Calculated properties

Calculations on the neutral H_i defect in AlAuPd4 in C2/m, no. 12 (36-atom supercell, referenced to the pure elements) with HSE06 hybrid DFT (remark: doubtful: it includes the strain energy of another functional's geometry) yield a defect formation energy of 0.1 eV.
Calculations on the Ge_In defect in famatinite-type In0.25Ga0.75P (substitution level 1/4) with AM05 (remark: doubtful: it includes the strain energy of another functional's geometry) yield a substitution energy of 1.1 eV.
With DFT (PBEsol), we obtain for a (0001) film of Ca (about 13 Å thick, with Sr for the outermost Ca) a density of states within about 0.2 eV of the Fermi level of 1.516 states/eV per atom.
Calculations on a (110) film of CaHg (about 10 Å thick, with Mg for the outermost Hg) with DFT (PBEsol) yield a mean distance to the nearest neighbour of 3.180 Å, a height between the outermost atoms of 8.350 Å and a distance from a replaced site to the nearest atom of the rest of the film of 3.237 Å.
Calculations on Ti substituting for Cr in WCr2 in Fd-3m (1 in 16) with BLYP (remark: doubtful: it includes the strain energy of another functional's geometry) yield a substitution energy of 0.0 eV.
With DFT (PBEsol), we obtain for the Cu_Cd defect in InCdSbS in R3m, no. 160 (substitution level 1/7) a computed gap between filled and empty levels of 0.000 eV.
With HSE06 hybrid DFT, we obtain for PdV5(100) in C2/m, no. 12 (13.3 Å thick) (remark: doubtful: it includes the strain energy of another functional's geometry) a surface energy of 3.0 J/m2.
Calculations on Al5Ti2(100) in C2/m, no. 12 (5.7 Å thick) with DFT-LDA yield a density of states within about 0.2 eV of the Fermi level of 1.284 states/eV per atom.
Calculations on ordered HfS0.5Se1.5 in P21/m, no. 11 with TASK yield a hole mass (harmonic mean over directions) of 0.330 m_e.
With r2SCAN meta-GGA, we obtain for Al4Ir3(0001) in R-3m, no. 166 (13.5 Å thick) a density of states within about 0.2 eV of the Fermi level of 0.419 states/eV per atom.
Calculations on VTa3Hf2C6 in C2/m, no. 12 with PET-OMat-S (machine-learned potential) (remark: without LO-TO splitting) yield a top optical phonon of 714 cm-1.
Calculations on Se substituting for Ag in AgAlO2 in P63/mmc (1 in 8) with HSE06 hybrid DFT (remark: doubtful) yield a net spin moment of the cell of 0.500 μB and a largest spin moment on one atom of 0.155 μB.
Calculations on FeSc5(100) in C2/m, no. 12 (15.3 Å thick) with DFT (PBEsol) yield a density of states within about 0.2 eV of the Fermi level of 1.345 states/eV per atom.
Calculations on the neutral V_P defect (site 4 of 4) in Al2Ga5P4Sb3 in Cm, no. 8 (42-atom supercell, referenced to the pure elements) with PET-OMat-S (machine-learned potential) yield a defect formation energy of 2.7 eV.
Calculations on the Hg_Al defect in AlWNbC in P-3m1, no. 164 (substitution level 1/8) with r2SCAN-L yield a density of states within about 0.4 eV of the Fermi level of 0.426 states/eV per atom.
Calculations on Sc5Si2Te2 in Cmce, no. 64 with PET-OMat-S (machine-learned potential) yield an energy of formation of -1.0 eV/atom.